Calculated properties

| compound | space group | case | functional | remark | result |
|---|---|---|---|---|---|
| VSi2 | P6222, No. 180 | aluminum substitutional on vanadium (Al(V)) | r2SCAN | not checked against measurements | ΔE_f relative to the most stable Al site (V-rich limit set by E_f = 0 for a native defect) 3.73 eV; ΔE_f relative to the most stable Al site (Si-rich limit set by E_f = 0 for a native defect) 0.00 eV; formation energy above that of the most favorable Al site, for chemical potentials at the middle of their allowed range 1.10 eV |
| gaseous InCl2(NiPr2) | - | name: dichloro(diisopropylamido)indium | ωB97X-D3(BJ) | - | zero-point vibrational energy 5.391 eV |
| gaseous MoBr5⁻ | - | triplet, anion of: molybdenum pentabromide | ωB97X-D3(BJ) | - | minimum center–ligand bond length r(Mo–Br) 2.403 Å; maximum centre-to-ligand Mo–Br distance 2.518 Å; narrowest Br–Mo–Br angle 90 degrees; max. bond angle Br-Mo-Br 180 degrees |
| tetragonal (P42/nmc) Hf0.5Zr0.5O2 with Gd on 6.25% of the cation sites, Ce on 3.12% of the cation sites and compensating vacancies on 1.56% of the O sites | - | stress-free, one quasi-random Zr15Hf14Gd2CeO63 cell | r²SCAN+rVV10 | - | crystal volume per cation-sublattice site 33.81 Å³ |
| amorphous In-Ga-Zn oxide (In:Ga:Zn = 10:1:1) | - | In atom (bonded to 5 O; to 6 O without the defect; 2.90 Å from the defect) at interstitial H (charge -1; as H on metal; nearest metals In at 1.8 Å, In at 2.1 Å, In at 2.9 Å, In at 2.9 Å and In at 3.2 Å) | r2SCAN | not checked against measurements; a learned potential made the glass; usually not the lowest form at this charge; without the cell's charged background, about 0.2 eV higher per unit of positive charge; with the core hole its sign may differ | In 1s binding energy shift in the initial-state approximation, relative to the In mean in the pristine film 0.22 eV; In 1s binding energy shift without final-state effects, relative to the same atom in the absence of the defect 0.42 eV |
| monoclinic HfO2 | P21/c, No. 14 | gold substitutional on hafnium (Au(Hf)), total spin moment of 1 μB in the 0 charge state and 0 μB in the -1 charge state | HISS | one charge is never the lowest (negative U); the host also self-traps holes; such values missed their lab check | vertical PL energy, valence band hole captured by the defect at q = -1 0.26 eV; vertical photoionisation energy for hole release from charge state 0 3.23 eV |
| epsilon-CoSi | - | sulfur substitutional on cobalt (S(Co)) | PBEsol | not checked against measurements | lowest principal elastic dipole moment (positive sign: defect expands the lattice) 10.3 eV; middle principal value of the elastic dipole tensor P_ij (positive = expands the crystal) 13.6 eV; elastic dipole tensor, max. principal value (> 0 for expansion) 16.6 eV |
| an isolated pair of neutral Mn and Hg atoms | - | lowest electronic state found, relative to the separate atoms | scalar-relativistic PBE0 | not checked against measurements | potential energy of interaction with the atoms 2.2 Å apart 1.611 eV; potential energy of interaction with the atoms 2.4 Å apart 0.681 eV; potential energy of interaction with the atoms 2.6 Å apart 0.240 eV; potential energy of interaction with the atoms 2.8 Å apart 0.038 eV |
| polar orthorhombic HfO2 (space group 29) with cation-site Ba at 3.12% and compensating O vacancies on 1.56% of the O sublattice | - | (001) film, +2% biaxial strain, Hf31BaO63 SQS cell, homogeneous polarization switching via Pbcm with O crossing the cation planes | r²SCAN+rVV10 | - | average anion displacement during polarization switching, measured against the cations 0.709 Å; effective anion charge averaged over the switching path -2.11 e |
| Rh | Fm-3m | N trapped at a vacancy, vacancies in equilibrium, under 1 bar each of NH3 and H2, if no compound forms | RPBE on rescaled r²SCAN geometries | not checked against measurements | log₁₀ solubility of N (N/host atomic ratio) at 100 °C -43.1; log₁₀ solubility of N (N/host atomic ratio) at 400 °C -23.0; log₁₀ solubility of N (N/host atomic ratio) at 800 °C -13.4 |
| oxygen vacancy (V_O) in the vicinity of the Al2O3/Al0.25Ga0.75N(0001) interface | - | 1.7 Å into amorphous Al2O3 from interface 2 (N face, (000-1), of Al0.25Ga0.75N), site bonded to 3 Al | HSE06 | one site in one model; a metastable level; the defect moves or rebonds away from this site; this method missed its lab check | E_t − E_v (+1/0), Al0.25Ga0.75N 2.18 eV; conduction band minimum of Al0.25Ga0.75N minus the (+1/0) charge transition level 1.54 eV; ε(+1/0) − E_VBM, a-Al2O3 3.07 eV; separation between the amorphous Al2O3 conduction-band edge and the +1/0 trap level, E_C − E_t 2.37 eV |
| the gas-phase dissociative electron attachment e⁻ + OtBu → tBu + O⁻ | - | parent molecule: tert-butoxyl radical | PBE0-D3(BJ)//ωB97X-D3(BJ) | not checked against measurements | thermodynamic energy threshold E_thr at 0 K 2.49 eV |
| N2 on Si0.5Ge0.5(100) whose Si–Ge dimers carry OH on Si and H on Ge, alternating sides along the row | - | non-dissociative adsorption, θ = 0.82 nm⁻² | ωB97M-V//r²SCAN+rVV10 | not checked against measurements; one random arrangement of the alloy | ΔE_ads (negative means binding) -0.15 eV |
| dissociation of adsorbed cyclo[CH(CH3)CH2CH2CH2CH2] into cyclo[C(CH3)CH2CH2CH2CH2]* and H* on Pt(111) | - | - | optB88-vdW//rev-vdW-DF2 | not checked against measurements | ΔE_rxn (species adsorbed separately) 0.07 eV |
| InGaZnO4 in a low-density amorphous state at 5.24 g/cm³ | - | Zn atom (bonded to 4 O at 1.96 to 2.01 Å), undefected host, quenched structure no. 7 | HSE06 on r²SCAN geometries | such values missed their lab check; a learned potential made the glass; the sign means little, as η is near 1 | electric quadrupole interaction constant C_Q(⁶⁷Zn) -15.9 MHz |
| an isolated pair of neutral O and Ba atoms | - | lowest electronic state found, head-on collision, by centre-of-mass energy | scalar-relativistic CCSD(T) | not checked against measurements | r_min at 1000 eV 0.4775 Å; r_min at 3000 eV 0.312 Å |
| Cu2CaGe2 | I4/mmm, No. 139 | - | RPBE + Boltzmann transport | the same calculation in r2SCAN missed its lab check | phonon-limited electrical resistivity along a at 373 K 18.4 uOhm cm; ρ_c(373 K), phonon-limited 9.70 uOhm cm; orientationally averaged phonon-limited resistivity at 373 K 14.2 uOhm cm |
| an isolated pair of neutral Ar and Y atoms | - | lowest electronic state found, relative to the separate atoms | scalar-relativistic CCSD(T) | not checked against measurements | potential energy of interaction with the atoms 0.8 Å apart 314.2 eV; potential energy of interaction with the atoms 0.9 Å apart 208.2 eV; potential energy of interaction with the atoms 1 Å apart 138.9 eV; potential energy of interaction with the atoms 1.1 Å apart 94.96 eV; potential energy of interaction with the atoms 1.2 Å apart 66.63 eV; potential energy of interaction with the atoms 1.3 Å apart 46.49 eV |
| amorphous phase of In-Ga-Zn-O with 1:1:2 cation stoichiometry | - | O atom (bonded to 1 Ga and 2 Zn; 3.40 Å from the defect) at an O vacancy (charge +2; the missing O was bonded to 2 In and 2 Zn; nearest metals Zn at 2.1 Å, In at 2.1 Å, In at 2.5 Å, Zn at 2.7 Å and Zn at 3.3 Å) | HSE06 on r²SCAN geometries | such values missed their lab check; a learned potential made the glass | nuclear quadrupole coupling constant C_Q of ¹⁷O 5.09 MHz |
| non-defect Al-O bond near the interface of a-InGaZn4O7 covered by a-Al2O3 | - | 2.9 Å into the amorphous Al2O3 from interface 1, total charge 0, reaction: Al-O + H2 → Al-H + H-O | HSE06 | one path at one site in one model; the reactants have a lower arrangement; not checked against measurements | E_IS − E(site⁰) − E(H2, gas) 1.26 eV |
| Rh2CaGe2 | I4/mmm, No. 139 | - | RPBE | not checked against measurements | ballistic-limit conductance per cross-sectional area, current crossing the (001) plane 0.467 ×10¹⁵ S/m²; ballistic-limit conductance per cross-sectional area, current crossing the (100) plane 0.365 ×10¹⁵ S/m²; ballistic-limit conductance per cross-sectional area, current crossing the (110) plane 0.368 ×10¹⁵ S/m²; ballistic-limit conductance per cross-sectional area, current crossing the (101) plane 0.388 ×10¹⁵ S/m²; ballistic-limit conductance per cross-sectional area, current crossing the (111) plane 0.375 ×10¹⁵ S/m²; ballistic conductance per area, mean over all planes 0.403 ×10¹⁵ S/m² |
| the reaction WO2Cl2* + Si* → WO2Cl* + SiCl* on W(110) | - | - | rev-vdW-DF2 | this method puts whole depositions too far uphill; a pose with a barely broken bond is lower | ΔE_rxn (species adsorbed separately) 0.03 eV |
| indium gallium oxide (amorphous, 1 In per 1 Ga) | - | In atom (bonded to 5 O; 3.35 Å from the defect) at an O vacancy holding two H (charge +2; as one H on metal and a hydroxyl; the missing O was bonded to 1 In and 2 Ga; nearest metals In at 2.0 Å, Ga at 2.2 Å, Ga at 2.2 Å, Ga at 3.2 Å and In at 3.3 Å) | r2SCAN | not checked against measurements; a learned potential made the glass; the structure isn't a minimum in HSE06; without the cell's charged background, about 0.2 eV higher per unit of positive charge; with the core hole its sign may differ | In 1s binding energy shift in the initial-state approximation, relative to the In mean in the pristine film 0.64 eV; In 1s binding energy shift without final-state effects, relative to the same atom in the absence of the defect 0.02 eV |
| aqueous Si-C bond breaking with water as the reactant (Si(CH2SiH3)F2-CH2SiH3 cluster for SiC or SiCO) | - | 3 additional explicit water molecules, pure water, direct pathway without an adduct | B3LYP-D4/C-PCM | this method missed its lab check | Gibbs free energy increase at 25 °C between the two points that define the ωB97M-V barrier 185.9 kJ/mol |
| gallium zinc oxide (amorphous, 1 Ga per 2 Zn) | - | Zn atom (bonded to 4 O; 2.72 Å from the defect) at interstitial H (charge +1; as a hydroxyl; nearest metals Zn at 2.5 Å, Zn at 2.5 Å, Zn at 2.7 Å, Zn at 2.9 Å and Zn at 3.2 Å) | r2SCAN | such values missed their lab check; a learned potential made the glass; includes a lasting rearrangement of the glass | electric quadrupole interaction constant C_Q(⁶⁷Zn) 19.6 MHz; quadrupolar asymmetry parameter η_Q 0.31 |
| amorphous Si2N2O with 1.7 NH2, 3.4 OH and 3.4 NH per nm² | - | etch step (*NH)2(*O)SiF + HF(g) → (*NH)(*O)SiF2 + *NH2 (HF breaking the Si-N back bond), at the Si that starts bonded to F at 1.59, O at 1.64, N at 1.69 and N at 1.71 Å, whose 1.71 Å bond breaks, 1.18 nm² cell | r²SCAN+rVV10 | one patch of a glass that a learned potential made; one site of one small amorphous model; the surface is metastable, as it has a lower form | ΔE_ZPE, adsorbed reactant to TS -0.01 eV; ZPE correction to the transition-state energy relative to the separated reactants 0.06 eV; zero-point energy correction to the adsorption energy prior to reaction 0.08 eV |
| the gas-phase reaction GaH2(iPr) → GaH + C3H8 | - | - | transition-state theory on r²SCAN-D4//PBE0-D3(BJ) | not checked against measurements | log10 of the HPL rate constant k∞ in s⁻¹ at 200 °C -8.4; log10 of the HPL rate constant k∞ in s⁻¹ at 300 °C -4.6; log10 of the HPL rate constant k∞ in s⁻¹ at 400 °C -2.0 |
| lone iridium atom on a free-standing one-layer 1H-MoSe2 membrane with one missing Se atom in the top face | - | at the highest point of the minimum-energy path through the sheet | r²SCAN+rVV10 | - | h above the central plane of the sheet -1.58 Å; Bader charge of Ir -0.23 e; Hirshfeld magnetic moment of Ir 0.02 μB; M_tot 1 μB; shortest Ir–Mo interatomic distance 2.22 Å; shortest Ir–Se interatomic distance 2.33 Å |
| amorphous phase of In-Ga-Zn-O with 1:3:6 cation stoichiometry | - | O atom (bonded to 4 Zn; 3.52 Å from the defect) at interstitial H (charge -1; as a hydroxyl; nearest metals Zn at 2.4 Å, Zn at 2.5 Å, Ga at 2.8 Å, Ga at 2.9 Å and Zn at 2.9 Å) | HSE06 on r²SCAN geometries | such values missed their lab check; a learned potential made the glass; it may ionize in a larger cell; metals trap two of the electrons, and in HSE06 such forms are almost never as stable as charge +1 | nuclear quadrupole coupling constant C_Q of ¹⁷O 2.10 MHz |
| Co(0001) with adsorbed H2 | - | - | r²SCAN+rVV10//rev-vdW-DF2 | the same calculation in rev-vdW-DF2 missed its lab check | binding energy to the surface (negative if bound) -0.34 eV |
| gallium zinc oxide (amorphous, 2 Ga per 1 Zn) | - | Zn atom (neighbours O at 1.92, 1.95 and 2.03 Å; nearest metal Zn at 2.98 Å; 1.91 Å from the defect) at an O vacancy (charge +1; the missing O was bonded to 2 Ga and 1 Zn; nearest metals Zn at 1.9 Å, Ga at 1.9 Å, Ga at 2.5 Å, Ga at 3.1 Å and Ga at 3.2 Å) | HSE06 on r²SCAN geometries | a learned potential made the glass; this form is never the stable one in HSE06 | local s spin magnetization inside the PAW sphere 0.029 electrons; p component of the local spin magnetization in the PAW sphere 0.031 electrons; net spin of d character in the atom's projector augmented-wave sphere 0.009 electrons |
| Si(100)-(2×1) with two Cl per dimer, one on each dimer atom | - | reaction PCl3 → PCl2* + Cl* (opening one of the surface's Si-Si bonds), simulation cell cross-section 1.18 nm² | r²SCAN+rVV10 | not checked against measurements | adsorbed-product state energy with respect to the isolated reactants 1.09 eV |